Simulation summary

Task: estimate the r2SCAN+rVV10 result for a vacuum-separated HfO2 (011) slab containing 12 cation planes and constructed from the antipolar orthorhombic structure (space group Pbca) (Miller indices referred to a 10.0 × 5.2 × 5.0 Å cell, clean surface) (remark: not checked against measurements; the k-mesh can miss a band edge).
Answer: electron affinity (EA) based on the bulk conduction band edge, averaged over the top and bottom surfaces 2.14 eV